Q: What does HSE12s give for the hexagonal CoPd(112̄0) surface (space group P6̄m2, No. 187) (6.6 Å thin film)?
A: The calculated band gap is 0.00 eV.
Experiment gives bulk Pd0.5Co0.5 (alloy) a band gap of 0 eV (metallic, no gap).

Task: estimate the SCAN+rVV10 result for the tetragonal MgAgCu₂(100) surface (space group I4/mmm, No. 139) (5.8 Å thin film) (remark: doubtful: it includes the strain energy of another functional's geometry).
Answer: surface energy 1.34 J/m²

Task: estimate the PET-OMat-S (machine-learned potential) result for orthorhombic La₂NiGaSi₂ (space group Imm2, No. 44).
Answer: formation energy -0.75 eV per atom

Task: estimate the hybrid DFT (HSE06) result for a P_Bi center in trigonal Y₃Bi₂S (space group P3̄m1, No. 164) (1 of 8 replaced).
Answer: density of states within about 0.4 eV of the Fermi level 0.249 states/eV per atom

Task: estimate the DFT (PBEsol) result for the trigonal Hf₂ZrC₂N(112̄0) surface (space group P3m1, No. 156) (6.5 Å thin film).
Answer: calculated band gap 0.00 eV

Q: What does DFT (r2SCAN) give for a Ga_Si center in tetragonal LaPd₂Al₄Si (space group P4/nmm, No. 129) (1 of 4 replaced)?
A: The substitution energy is 0.29 eV.

Q: What does DFT (r2SCAN) give for the (100) surface of Ti4Fe (space group I4/m) (3.5 Å film)?
A: The work function is 3.40 eV.

Q: What does EV93 give for a Bi_Mn center in tetragonal MnAl (space group P4/mmm, No. 123) (25% Bi doping)?
A: The density of states within about 0.4 eV of the Fermi level is 0.624 states/eV per atom, the spin polarisation near the Fermi level is -34.14 %, the net spin moment of the cell is 8.154 μB and the largest spin moment on one atom is 2.901 μB.